Calculations on the (02-21) surface of Ba8Zn9Al2Si35 (space group R3) with r2SCAN yield a surface energy γ of 0.8 J/m2.
Calculations on the (001) surface of MoCd8As15 (space group P1) with r²SCAN+rVV10 (remark: perhaps lowered by a distortion) yield a surface energy γ of 0.6 J/m2.
With r²SCAN+rVV10, we obtain for the (010) surface of Tl2UO4 (space group Cmce) a surface energy γ of 0.2 J/m2.
With r²SCAN+rVV10, we obtain for the Y2C2Te (001) surface (space group #62) a surface energy γ of 1.0 J/m2.
Calculations on the Hf3ReOsHg2 (010) surface (space group #63) with r2SCAN yield a surface energy γ of 0.6 J/m2.
With r2SCAN, we obtain for the Nb5WOs2 (12-32) surface (space group #152) a surface energy γ of 3.1 J/m2.
Calculations on the (21-30) surface of Nb3S4 (space group P63/m) with r²SCAN+rVV10 yield a surface energy γ of 1.1 J/m2.
With r2SCAN, we obtain for the ScHf2N (10-15) surface (space group #156) a surface energy γ of 1.7 J/m2.
With r2SCAN, we obtain for the Pb2InTe2I (010) surface (space group #63) a surface energy γ of 0.1 J/m2.
With r2SCAN, we obtain for the Ag23PbCdO4(PO4)7 (10-1) surface (space group #1) a surface energy γ of 0.5 J/m2.
Calculations on the LiTi2TaN4 (010) surface (space group #51) with r2SCAN yield a surface energy γ of 1.4 J/m2.
Calculations on the GaAl2P3 (110) surface (space group #36) with r2SCAN yield a surface energy γ of 0.9 J/m2.
With r²SCAN+rVV10, we obtain for the LiVO2(OH)2 (100) surface (space group #5) a surface energy γ of 0.3 J/m2.
Calculations on the half-Heusler TaIrSn (100) surface with r²SCAN+rVV10 yield a surface energy γ of 2.8 J/m2.
With r2SCAN, we obtain for the AgInSnSe2S2 (001) surface (space group #74) a surface energy γ of 0.4 J/m2.
Calculations on the (11-21) surface of Sr2Th3Si3C (space group P63/mcm) with r2SCAN yield a surface energy γ of 1.1 J/m2.
Calculations on the Nb2Ga2GeSi (001) surface (space group #6) with r2SCAN yield a surface energy γ of 1.4 J/m2.
With r²SCAN+rVV10, we obtain for the Pd4Pt2Au3Bi (118) surface (space group #139) a surface energy γ of 1.5 J/m2.
Calculations on the KNbTe2 (0001) surface (space group #194) with r²SCAN+rVV10 yield a surface energy γ of 0.6 J/m2.
With r²SCAN+rVV10, we obtain for the AcTe2 (11-1) surface (space group #14) a surface energy γ of 0.7 J/m2.
With r2SCAN, we obtain for the Cu2HgSiTe2S2 (100) surface (space group #5) (remark: may be polar) a surface energy γ of 0.8 J/m2.
With r2SCAN, we obtain for the SrNi3In2 (11-20) surface (space group #191) (without spin polarization) a surface energy γ of 1.1 J/m2.
Calculations on the (10-12) surface of NiAs-type MgTe (space group P63/mmc) with r2SCAN yield a surface energy γ of 0.4 J/m2.
With PBEsol, we obtain for the Co2Ga2SnGe (11-26) surface (space group #160) (without spin polarization) a surface energy γ of 1.2 J/m2.